Computed values

Crystal  Space group  Method  Result
BaCa4Cu2N4  P4/ncc, No. 130  DFT (r2SCAN)  elastic tensor component C11 108 GPa; elastic tensor component C12 48.2 GPa; elastic tensor component C13 41.6 GPa; elastic tensor component C33 161 GPa; elastic tensor component C44 25.7 GPa; elastic tensor component C66 38.8 GPa
CoC4N2H4Cl2  Cmmm, No. 65  r²SCAN+rVV10  mh* (DOS) 13 m₀; effective density of states in the valence band at 300 K 1.2e+21 cm^-3; E(VB) − E(VB−1) in the spin channel of the valence-band maximum 0.00 eV